Simulation summary

formula	case	method	remark	energy of the impurity at this site relative to the same kind of site 4.2 Å deep (negative means more stable here) [eV]
zirconium substituted for one silicon atom 2.6 Å beneath the silicon-terminated (011) surface of RhSi with the MnP-type structure	b < a < c setting	RPBE on rescaled rev-vdW-DF2 geometries	the same calculation in rev-vdW-DF2 missed its lab check on pure metals; reference state: a whole plane shifted sideways, so it may depend on the slab's size	-0.92